Calculated properties

Within r²SCAN on HSE06 geometries, a complex of an oxygen interstitial and an oxygen interstitial in corundum (Al₂O₃) (charge state -1, total spin 1/2, approximate point group C1) (remark: this charge is never the stable one) is found to have an integrated spin density summed over all Al sites of -0.01 electrons and an integrated spin density summed over all O sites of 1.01 electrons.